r²SCAN+rVV10 predicts that Ge_Al at the 180° domain wall parallel to (10-10) in hexagonal wurtzite AlN (IDB* (zigzag) domain wall, total defect charge q = +1, one per 185 Å² of wall area) has a d_min(Ge) at the lowest-energy domain-wall site of 1.87 Å, a Ge Bader charge at the energetically favoured wall site of 2.08 e, a distance from Ge to its nearest bonded neighbor in the preferred domain of 1.87 Å and a Bader charge of Ge in its preferred domain of 2.08 e.